Simulation summary

tetragonal MgMn2N2 (I4/mmm); r2SCAN meta-GGA; largest atomic magnetic moment: 3.38 μB; saturation magnetic polarisation Js: 0.00 T; absolute spin polarisation at the Fermi level: 0.0 %; magnetic energy difference ΔE = E_other − EFM (lowest-energy other order): -144.5 meV per magnetic atom
monoclinic La2Mn2Si2C (C2/m); r2SCAN meta-GGA; largest atomic magnetic moment: 2.78 μB; saturation magnetic polarisation Js: 0.00 T; absolute spin polarisation at the Fermi level: 0.0 %; magnetic energy difference ΔE = E_other − EFM (lowest-energy other order): -217.4 meV per magnetic atom
perovskite lutetium chromite; HSE06 hybrid DFT; largest atomic magnetic moment: 2.41 μB; saturation magnetic polarisation Js: 0.00 T; magnetic energy difference ΔE = E_other − EFM (lowest-energy other order): -21 meV per magnetic atom; vs expt.: ordered moment 2.5 μB (orthorhombic perovskite, for Cr, neutron diffraction)
orthorhombic K2LiOsO6 (Imm2); r2SCAN meta-GGA; largest atomic magnetic moment: 0.50 μB; saturation magnetic polarisation Js: 0.00 T; magnetic energy difference ΔE = E_other − EFM (lowest-energy other order): -5 meV per magnetic atom
K2Fe3F8 (R-3); r2SCAN+U+rVV10 (remark: the magnetic order is undecided); largest atomic magnetic moment: 3.44 μB; saturation magnetic polarisation Js: 0.68 T; magnetic energy difference ΔE = E_other − EFM (lowest-energy other order): 0.0 meV per magnetic atom
monoclinic KGdGeSe4 (P21); DFT (PBE); largest atomic magnetic moment: 6.91 μB; saturation magnetic polarisation Js: 0.00 T; magnetic energy difference ΔE = E_other − EFM (lowest-energy other order): -1 meV per magnetic atom
monoclinic NaCr3O8 (C2/m); DFT (PBE); largest atomic magnetic moment: 2.07 μB; saturation magnetic polarisation Js: 0.00 T; magnetic energy difference ΔE = E_other − EFM (lowest-energy other order): -24 meV per magnetic atom
tetragonal BaYCo2O5 (P4/mmm); r2SCAN+U+rVV10; largest atomic magnetic moment: 2.22 μB; saturation magnetic polarisation Js: 0.00 T; absolute spin polarisation at the Fermi level: 0.0 %; magnetic energy difference ΔE = E_other − EFM (lowest-energy other order): -30 meV per magnetic atom
Al2CrO4 (I41/amd); r2SCAN+U; largest atomic magnetic moment: 3.05 μB; saturation magnetic polarisation Js: 0.00 T; magnetic energy difference ΔE = E_other − EFM (lowest-energy other order): -33 meV per magnetic atom
monoclinic Na2CrF4 (P21/c); r2SCAN+U+rVV10 (remark: the magnetic order is undecided); largest atomic magnetic moment: 3.09 μB; saturation magnetic polarisation Js: 0.54 T; magnetic energy difference ΔE = E_other − EFM (lowest-energy other order): 1 meV per magnetic atom
orthorhombic uranium borocarbide (Pnma); r2SCAN meta-GGA; largest atomic magnetic moment: 1.14 μB; saturation magnetic polarisation Js: 0.00 T; absolute spin polarisation at the Fermi level: 0.0 %; magnetic energy difference ΔE = E_other − EFM (lowest-energy other order): -34 meV per magnetic atom
Cs3NiO3 (P21/m); r2SCAN meta-GGA; largest atomic magnetic moment: 1.66 μB; saturation magnetic polarisation Js: 0.00 T; magnetic energy difference ΔE = E_other − EFM (lowest-energy other order): -2 meV per magnetic atom
monoclinic Cs2LiOsO6 (Cm); r2SCAN meta-GGA; largest atomic magnetic moment: 0.77 μB; saturation magnetic polarisation Js: 0.00 T; magnetic energy difference ΔE = E_other − EFM (lowest-energy other order): 0.0 meV per magnetic atom
PbMn2O4 (C2221); r2SCAN+U+rVV10; largest atomic magnetic moment: 3.25 μB; saturation magnetic polarisation Js: 0.00 T; magnetic energy difference ΔE = E_other − EFM (lowest-energy other order): -24 meV per magnetic atom
orthorhombic FeRhAs (Pnma); DFT (PBE); largest atomic magnetic moment: 1.85 μB; saturation magnetic polarisation Js: 0.54 T; absolute spin polarisation at the Fermi level: 54 %; magnetic energy difference ΔE = E_other − EFM (lowest-energy other order): 7.6 meV per magnetic atom
rhombohedral CuVCl3 (R-3c); r2SCAN+U; largest atomic magnetic moment: 2.50 μB; saturation magnetic polarisation Js: 0.00 T; magnetic energy difference ΔE = E_other − EFM (lowest-energy other order): -2.6 meV per magnetic atom